## LiGeP in P3m1
LDA (VWN) results
hole conductivity effective mass (directional harmonic mean): 0.505 m_e

## Ba2OP2Sr2 in I4/mmm
GAM results
hole conductivity effective mass (directional harmonic mean): 0.357 m_e
Hill-averaged shear modulus GH: 28.31 GPa
Hill-averaged Young's modulus: 69.85 GPa
C11: 93.44 GPa
C12: 20.53 GPa

## AlGa5Sb6 in C222
PBEsol results
remark: doubtful: the gap is so narrow that the bands may be inverted
hole conductivity effective mass (directional harmonic mean): 0.039 m_e

## Pb3GeO8 in R-3
HSE06 results
hole conductivity effective mass (directional harmonic mean): 1.495 m_e

## ordered ZrS0.5Te0.25Se1.25 in P1
r²SCAN+D3(BJ) results
hole conductivity effective mass (directional harmonic mean): 0.249 m_e
enthalpy of mixing ΔH_mix from the Cm end members Zr2SSe3 and Zr2STe3: 5.574 meV per atom

## Cd3Zn2STe4 in Cm
PBEsol results
hole conductivity effective mass (directional harmonic mean): 0.167 m_e

## chalcopyrite CdSb2Si
LDA results
hole conductivity effective mass (directional harmonic mean): 0.058 m_e

## ordered Ga0.25Al0.75P0.75Sb0.25 in Amm2
r2SCAN results
hole conductivity effective mass (directional harmonic mean): 0.275 m_e
highest zone-center phonon frequency of the computed cell: 432.0 cm⁻¹

## RbMgAgTe2 in I-4m2
SCAN results
remark: doubtful
hole conductivity effective mass (directional harmonic mean): 0.865 m_e

## Br3CsPd in C2/m
r2SCAN results
hole conductivity effective mass (directional harmonic mean): 2.168 m_e

## Cd3S6SeZn4 in R3m
LDA results
hole conductivity effective mass (directional harmonic mean): 0.327 m_e

## SrCaOTe in P63mc
PBEsol results
hole conductivity effective mass (directional harmonic mean): 0.683 m_e
Hill-averaged shear modulus GH: 18.32 GPa
Hill-averaged Young's modulus: 48.16 GPa
C11: 59.65 GPa
C12: 31.55 GPa

## InO12Sc6Y in R-3
rVV10 results
hole conductivity effective mass (directional harmonic mean): 2.321 m_e

## In2N3Sc in Immm
LDA results
hole conductivity effective mass (directional harmonic mean): 0.422 m_e

## Hf2La2O7 in C2/m
PBEsol results
remark: doubtful
hole conductivity effective mass (directional harmonic mean): 1.740 m_e

## BaBr6CsKMn in P3m1
PBEsol results
remark: doubtful
hole conductivity effective mass (directional harmonic mean): 2.256 m_e

## F6LiRbTe in P312
PBEsol+D3 results
remark: doubtful
hole conductivity effective mass (directional harmonic mean): 6.589 m_e

## ordered Sn0.5Ge2.5N4 in Pm
HSE06 results
remark: doubtful
hole conductivity effective mass (directional harmonic mean): 5.292 m_e

## Sr2MgZr3N6 in C2/m
mTASK results
hole conductivity effective mass (directional harmonic mean): 0.440 m_e

## ordered Mg2Si0.5Ge0.5O4 in P3m1
r2SCAN results
hole conductivity effective mass (directional harmonic mean): 3.844 m_e
highest zone-center phonon frequency of the computed cell: 955.7 cm⁻¹
enthalpy of mixing ΔH_mix from the P-3m1 end members Mg2SiO4 and Mg2GeO4: 1.313 meV per atom

## AtBr3Hg2 in Cm
TASK results
remark: doubtful
hole conductivity effective mass (directional harmonic mean): 1.168 m_e

## RaSe3Sr2 in P-3m1
rev-vdW-DF2 results
hole conductivity effective mass (directional harmonic mean): 0.432 m_e

## MgCd2S2Se in I-4m2, on the lattice of MgZn2S2Se
PBEsol results
hole conductivity effective mass (directional harmonic mean): 0.373 m_e

## AlIn2N5Y2 in R-3m
LDA results
hole conductivity effective mass (directional harmonic mean): 0.608 m_e